Computed values

According to ωB97M-V/SMD//B3LYP-D4, the HF-assisted [GeF4-F]⁻ + H2O reaction (Ge–F bond cleavage, aqueous) (3 further explicit waters, etchant at 1 mol/L, associative path) (remark: this method missed its lab check; the change with temperature is unreliable) has a Gibbs free energy barrier at 80 °C (largest rise from the reactants or any preceding minimum, including off-path minima) of 74.2 kJ mol⁻¹ and a log10 of the per-bond transition state theory rate in s⁻¹ at 80 °C in 1 M etchant of 1.9. At the rev-vdW-DF2 level, the band of the bend of NH bonded to two Si (the highest in wavenumber of 3 such; one mode per cell) at the reacting site after the step N-H* + Si(nPr)Cl3 → N-Si(nPr)Cl2* + HCl on β-Si3N4(0001) with 6.0 NH2/nm² and 6.0 NH/nm² (1.5 nm² cell) (remark: such values missed their lab check in r2SCAN+rVV10; the product may have lower forms) shows a harmonic normal-mode frequency of 1268 cm⁻¹. According to LAK on r²SCAN geometries, an In atom (bonded to 6 O; 3.27 Å from the defect) at interstitial H (charge -1; as H on metal; nearest metals Zn at 1.6 Å, Zn at 1.8 Å, Ga at 2.5 Å, Zn at 3.1 Å and In at 3.2 Å) in amorphous 1:3:6 indium-gallium-zinc oxide (remark: such values missed their lab check, which had only other elements; a learned potential made the glass; usually not the lowest form at this charge) has a nuclear quadrupole interaction constant C_Q(¹¹⁵In) of -113 MHz. According to r²SCAN+rVV10, the etch step CH3Cl(g) → CH3 (on 1 Ge) + Cl (on 1 Ge) (CH3Cl breaking its C-Cl bond) on bare Ge(111), with adatoms and rest atoms (2×2) (1.66 nm² cell) has a scissile Cl–C bond length in the transition structure of 2.19 angstrom and a TS imaginary frequency (lower bound) of 432 cm⁻¹. At the PBEsol on HSE06 geometries level, the Ta_Zr-Sc_Zr complex in baddeleyite (zirconia) (charge -1, spin 1/2, about C1 symmetry, nucleus: O with 1 Ta at 2.02 Å and 2 Zr at 2.09 to 2.15 Å, 2.02 Å from the atom with the most spin) shows a ¹⁷O isotropic hyperfine coupling constant of 3.31 MHz, an anisotropic ¹⁷O hyperfine coupling constant b (A∥ = a + 2b) of -1.94 MHz, a ¹⁷O NQCC of -1.39 MHz and an integrated spin magnetization in the atom's Voronoi volume of 0.027 electrons. According to DD-PBE0 on HSE06 geometries, the Sn_In-N_O complex in bixbyite indium oxide (space group Ia-3) (charge +1, spin 1/2, on the In site with 6 O at a mean 2.18 Å, about C1 symmetry, nucleus: In with 5 O at 2.13 to 2.33 Å and 1 N at 2.22 Å, 2.22 Å from the atom with the most spin) (remark: the isotropic part lacks core polarization) has an A_iso(¹¹⁵In) of -140 MHz and an axial component of the ¹¹⁵In hyperfine tensor, (A∥ − a_iso)/2 of -3.27 MHz. At the rev-vdW-DF2 level, the band of the torsion of BH2 bonded to Si (one mode per cell) at the reacting site after the step BH3(g) → BH2* + H* (at the two atoms of one dimer (bare Si and bare Si)) on clean Si0.25Ge0.75(001)-2×1 (2.5 nm² cell) (remark: the product may have lower forms) shows a harmonic normal-mode frequency of 475 cm⁻¹. According to PBEsol on r²SCAN geometries, substitutional Se on the S site at the (111) intrinsic stacking fault in zinc sulfide (space group F-43m) (charge 0) (remark: not checked against measurements) has an E_seg at the site nearest the fault plane, negative for binding of -0.003 eV. According to DD-r²SCAN, the H_i-Mg_C complex in cubic diamond (carbon) (net spin 1 μB at charge 0 and 0 μB at charge -1) (remark: such values missed their lab check) has a FWHM at 0 K of the luminescence from electron capture by a centre of charge 0 of 0.28 eV and an emission linewidth at 0 K for hole capture by the -1 charge state of 0.24 eV. At the r²SCAN with half a core hole level, an O atom (neighbours Ga at 1.90 Å (which has 4 O), Ga at 1.90 Å (4 O), Zn at 2.00 Å (4 O), Zn at 2.15 Å (4 O)) in amorphous 2:3:1 indium-gallium-zinc oxide (defect-free, quenched sample 8, 1 eV broadening, energy scale calibrated to ZnO's measured peak) (remark: such values missed their lab check; a learned potential made the glass) shows an O K-edge absorption onset at a cross section of 0.25 Mb of 533.22 eV, a center of gravity of the O K-edge absorption from 528 to 548 eV of 539.13 eV, an O K-edge XAS peak position (1st of 2 peaks) of 535.9 eV and an absorption peak position E_peak at the O K edge (peak 2 of 2) of 540.9 eV. According to r²SCAN, polar orthorhombic (Pca21) HfO2 with Sc on 9.38% of the cation sites and V on 9.38% of the cation sites (stress-free, one quasi-random Hf26Sc3V3O64 cell, single domain, axis 1 the long one and 3 along the polarization as counted from fluorite) (remark: not checked against measurements; functionals disagree widely) has a thin-film piezoelectric coefficient d33,f along c, substrate-clamped of -2.40 pm/V. According to HSE, the Ti_Si-C_Si complex in 4H-silicon carbide (space group P63mc) (in its lowest form at each charge) (remark: not checked against measurements) has a relaxation volume for q = -1, EF at the VBM of -3.2 Å³, a ΔV_rel (q = -1, EF = EC) of -3.5 Å³, a dΔE_f/dε for (001) in-plane biaxial strain (positive in tension), q = -1, εF = 0 at the VBM of 50 meV/%, a minimum ∂E_form/∂ε over orientations, uniaxial tension along [100] with lateral relaxation, charge state -1, Fermi level at Ev of -26 meV/% and a max ∂E_form/∂ε for [100] uniaxial stress, tension positive, maximum taken over orientations, charge state q = -1, εF = VBM of 44 meV/%. According to HSE, the Ga_Mg-Ga_Mg complex in magnesium oxide (charge -1, spin 1/2, about C2h symmetry, nucleus: O with 5 Mg at 2.01 to 2.15 Å and 1 Ga at 2.23 Å, 2.23 Å from the atom with the most spin, mean of 4 alike) (remark: this charge is never the stable one) has an oxygen-17 hyperfine interaction tensor eigenvalue closest to zero of -45.7 MHz, a ¹⁷O HFC principal value Aii (second largest in magnitude) of -46.0 MHz, a largest-magnitude principal value of the ¹⁷O hyperfine tensor of -68.4 MHz and a core-polarisation term of the isotropic ¹⁷O HFCC of 5.21 MHz. According to RPBE ΔSCF on r²SCAN+rVV10 geometries, an O atom (bonded to 3 Ta of the surface; one of 2 alike) of reacted MoO2Cl2 (split into ClMo (on Ta), 2 × O (on Ta) and Cl (on Ta)) on bare θ-TaN(0001), ending in Ta (coverage 1.12 per nm²) (remark: not checked against measurements; the surface is metastable, as it has a lower form; other products may be lower) has a BE(O 1s) + Φ(adsorbate-free surface) − BE(O 1s, O bonded to Mo in MoO2Cl2 gas) of -2.84 eV. At the r²SCAN level, the Va_O-Sr_Hf complex in m-hafnium oxide (in its lowest form at each charge) (remark: not checked against measurements) shows a relaxation volume for q = -1, EF at the VBM of 8.6 Å³ and a ΔV_rel (q = -1, EF = EC) of 7.7 Å³. At the r²SCAN level, an O atom (bonded to 1 In, 2 Ga and 1 Zn; 3.37 Å from the defect) at an O vacancy (charge +2; the missing O was bonded to 3 In and 1 Ga; nearest metals In at 2.4 Å, In at 2.5 Å, In at 2.5 Å, Ga at 2.5 Å and Ga at 3.2 Å) in amorphous 1:4:1 indium-gallium-zinc oxide (remark: such values missed their lab check; a learned potential made the glass; includes a lasting rearrangement of the glass) shows a ¹⁷O quadrupole coupling C_Q (eQV_zz/h) of 4.31 MHz and an electric-field-gradient (EFG) asymmetry η of 0.47. According to ωB97X-D3(BJ), the SiH(CH3)3 + HBr → SiHBr(CH3)2 + CH4 TS (protolysis, gas phase) (singlet path) has a magnitude of the imaginary vibrational frequency of 326 cm⁻¹, an internuclear distance R(Si–H) of the additional bond between the two reactant fragments of 1.84 angstrom, a Mayer bond order of the additional Si–H bond between the two reactants of 0.18 and a sum of Hirshfeld atomic charges Σq over the fragment from reactant 1 of 0.36 e. At the HSE level, the La_Hf-Al_Hf complex in HZO (space group Pc) (polar orthorhombic phase, Hf and Zr in alternate (001) planes, charge -1, spin 1/2, about C1 symmetry, nucleus: O with 2 Hf at 2.05 to 2.13 Å and 1 Zr at 2.17 Å, 4.86 Å from the atom with the most spin) (remark: this charge is never the stable one) shows an oxygen-17 hyperfine interaction tensor eigenvalue closest to zero of -0.29 MHz, a ¹⁷O HFC principal value Aii (second largest in magnitude) of -0.41 MHz, a largest-magnitude principal value of the ¹⁷O hyperfine tensor of -10.0 MHz and a core-polarisation term of the isotropic ¹⁷O HFCC of 2.62 MHz. According to RPBE//rev-vdW-DF2, the reaction Ti(N(CH3)2)3(Cp)* → Ti(N(CH3)2)2(Cp)* + N(CH3)2* on Si-terminated TiSi(210) (axes b < c < a) (remark: this method puts whole depositions too far uphill) has an energy of reaction with all species adsorbed separately of -0.40 eV. According to harmonic transition-state theory on RPBE//rev-vdW-DF2, the loss of one I atom from adsorbed MoO2I2 to the Mo(110) surface, leaving MoO2I* and I*, at a CO precoverage of 10.7 per nm² (1.12 nm² cell) (remark: the layer rearranges into a higher form than its reference, and a lower one may exist; the barrier may be too high, as the path starts above the reactants' lowest state; the saddle has no imaginary mode on a rigid slab; may be too fast, as any rise to the separated fragments isn't counted; the reactant is unbound in this method, so this means little) has a log10(k1/s⁻¹), forward step, T = 200 °C of -1.0, a log10(k1/s⁻¹), forward step, T = 300 °C of 1.3 and a log10(k1/s⁻¹), forward step, T = 400 °C of 3.0. At the PW6B95-D3(BJ)//ωB97X-D3(BJ) level, the gas-phase ligand-exchange reaction Ti(CH3)Br3 + Al(CH3)3 → Ti(CH3)2Br2 + Al(CH3)2Br (remark: not checked against measurements; a lower saddle may exist) shows an enthalpy of the singlet transition state for step 2 of 2 relative to the separated reactants at 298 K of -8.1 kJ mol⁻¹. According to r²SCAN, amorphous TiO2 with one added Ge atom (charge +4, mean over cells' lowest sites) (remark: a learned potential made the glass) has a Ge Bader charge of 2.56 e and a total spin moment of the cell of 0.0 μB. At the DD-PBE0 on HSE06 geometries level, the Co_Al defect in α-alumina (charge +1, spin 1/2, about C3 symmetry, nucleus: O with 1 Co at 1.86 Å and 3 Al at 1.88 to 2.04 Å, 1.86 Å from the atom with the most spin, mean of 3 alike) shows a ¹⁷O isotropic hyperfine coupling constant of -2.87 MHz, an anisotropic ¹⁷O hyperfine coupling constant b (A∥ = a + 2b) of -9.24 MHz, a ¹⁷O NQCC of -6.26 MHz and an integrated spin magnetization in the atom's Voronoi volume of -0.019 electrons. At the PBE0-D3(BJ)//ωB97X-D3(BJ) level, the reactant complex of the gas-phase ligand exchange In(CH3)3 + Si(CH3)3(N(CH3)2) → In(N(CH3)2)(CH3)2 + Si(CH3)4 (singlet) (remark: not checked against measurements) shows a ΔH(298 K) relative to separated reactants of -62.9 kJ mol⁻¹. At the LC-ωPBE-D3(BJ)/SMD//B3LYP-D4 level, the aqueous-phase reaction of NH2O⁻ with Ge(GeH3)2(OH)-GeH3 (Ge cluster model) that breaks the Ge-Ge bond (3 further explicit waters, etchant at 1 mol/L, an alternative to the lowest path found, associative path) (remark: this method missed its lab check; ωB97M-V's barriers for Ge and SiGe are far above those from measured etch rates) shows an activation free energy at 25 °C (largest rise from the reactants or any earlier minimum) of 94.4 kJ mol⁻¹. At the HISS level, the H_i-S_As complex in gallium arsenide (net spin 0 μB at charge +2 and 1 μB at charge +1, in a metastable form at charge +2) (remark: one charge is never the lowest (negative U); the pair isn't bound at some charges; such values missed their lab check) shows a vertical optical emission energy, conduction band to defect, charge +2 before capture of 0.37 eV and a vertical photoionisation energy for hole release from charge state +2 of 1.35 eV. According to RPBE, diffusion of the pair of substitutional Ge and a vacancy on Al sites along the Σ5 (310)[001] symmetric tilt grain boundary in CsCl-type IrAl (remark: not checked against measurements) has an E_seg relative to the same defect in bulk IrAl (negative = bound) of -0.52 eV. According to HSE, the Co_Ti defect in rutile titanium dioxide (space group P42/mnm) (charge +2, spin 3/2, about Cs symmetry, nucleus: O with 1 Co at 1.81 Å and 2 Ti at 2.22 to 2.24 Å, 2.57 Å from the atom with the most spin) (remark: a lower, rearranged state exists) has a ¹⁷O isotropic hyperfine coupling constant of -21.0 MHz, an anisotropic ¹⁷O hyperfine coupling constant b (A∥ = a + 2b) of -39.9 MHz, a ¹⁷O NQCC of -11.1 MHz, an EFG asymmetry (Vxx − Vyy)/Vzz of 0.85, an integrated spin magnetization in the atom's Voronoi volume of 0.828 electrons and a s-orbital spin population in the atom's PAW sphere of 0.014 electrons. At the RPBE-D3//r²SCAN+rVV10 level, AsH3 on fluorinated r-SnO2(110) with terminal and bridging F densities of 4.7 and 4.7 nm⁻² (coverage 0.78 per nm², intact) (remark: not checked against measurements; depends on the slab's thickness) shows an adsorption energy (negative if bound) of -0.40 eV. According to HISS + transition-state theory with r²SCAN prefactors, the F dopant at the O site of amorphous In-Zn-O with cation ratio In:Zn = 1:3 (mean over sites) (remark: a learned potential made the glass; not checked against measurements; a lower hop is often missed; one hop doesn't show how mobile it is) has a log10 k_hop for F relocating by its lowest-barrier hop, k in s⁻¹, q = +1, 100 °C of -10.3, a log10 k_hop for F relocating by its lowest-barrier hop, k in s⁻¹, q = +1, 250 °C of -3.7 and a log10 k_hop for F relocating by its lowest-barrier hop, k in s⁻¹, q = +1, 400 °C of 0.0. At the r²SCAN on r²SCAN+rVV10 geometries level, the reaction Al-N + H2 → Al-H + H-N of one molecule with one Al-N bond in a-Al3O3N (mean over 3 typical bonds) (remark: barely checked against measurements; a learned potential made the glass; probably about 0.2 eV too low, to judge by coupled cluster on molecules; the search is unsure in glasses with a metal; at some sites the attacked bond doesn't fully break) shows a transition-state energy relative to the gas-phase molecule and pristine glass of 2.85 eV. At the r²SCAN-D4/SMD//B3LYP-D4 level, the scission of the Si-N bond of SiF3-NHSiH3 (a Si3N4 model cluster) by HF2⁻ in aqueous solution (6 further explicit waters, etchant at 1 mol/L, an alternative to the lowest path found, associative path) (remark: this method missed its lab check; the vibrations don't confirm a saddle; ωB97M-V's Si-N barriers are far below those from measured etch rates) shows an activation free energy at 25 °C (largest rise from the reactants or any earlier minimum) of 35.8 kJ mol⁻¹.